Calculated properties

r²SCAN run on YIr3Sn2 (Pmmn) finished: V/N = 20.1 A^3/atom
r²SCAN run on AlFe2Si (Fm-3m, no. 225) finished: V/N = 10.7 A^3/atom
PBEsol run on HfTiTa2Mo2Pb2 (Cmmm) finished: V/N = 20.1 A^3/atom
r²SCAN run on In16O55SeSn16 (P-43m, no. 215) finished: V/N = 12.4 A^3/atom
r²SCAN run on H3KZn (C2/c, no. 15) finished: V/N = 17.3 A^3/atom
r2SCAN+rVV10 run on Tl4Al2SiTe2S5 (P-1) finished: V/N = 26.7 A^3/atom
r2SCAN+rVV10 run on Al2InNaSe4 (I422, no. 97) finished: V/N = 24.1 A^3/atom
r²SCAN run on In2O5Si2 (Ibam, no. 72) finished: V/N = 17.0 A^3/atom